DFT results

## NaRh₆Si₄ (space group P6̄m2)
DFT-r2SCAN results
incompressibility: 200 GPa

## LaRhAs (space group P6₃/mmc)
DFT-r2SCAN results
incompressibility: 109 GPa

## BaFeS2 (space group C2/c)
r2SCAN+rVV10 results
incompressibility: 48 GPa

## LiPt3 (space group P63/mmc)
DFT-r2SCAN results
incompressibility: 198 GPa

## IrSbTe (space group P213)
DFT-r2SCAN results
incompressibility: 133 GPa

## Ga₃IrSe₃ (space group R3m)
r2SCAN+rVV10 results
incompressibility: 90 GPa

## NaB₃CN₂ (space group Amm2)
DFT-r2SCAN results
incompressibility: 110 GPa

## Ba₂Ag₂ZnO₂Se₂ (space group Cmce)
r2SCAN+rVV10 results
incompressibility: 61 GPa

## IrB (space group P63/mmc)
DFT-r2SCAN results
incompressibility: 278 GPa

## LuAgAl (space group P6̄2m)
DFT-r2SCAN results
incompressibility: 91 GPa

## Co₂Ni₃Al₆ (space group P4/mmm)
DFT-r2SCAN results
incompressibility: 156 GPa

## K₂Ti₆O₁₃ (space group C2/m)
r2SCAN+rVV10 results
incompressibility: 67 GPa

## Ti₅Mo₅Ge₂B₄ (space group I4)
DFT-r2SCAN results
incompressibility: 221 GPa

## Ir₂InBi₂ (space group P6₃/mmc)
DFT-r2SCAN results
incompressibility: 114 GPa

## B2 LuAu (space group Pm3̄m)
DFT-r2SCAN results
incompressibility: 107 GPa

## NpB₂O₆ (space group C2)
r2SCAN+rVV10 results
incompressibility: 54 GPa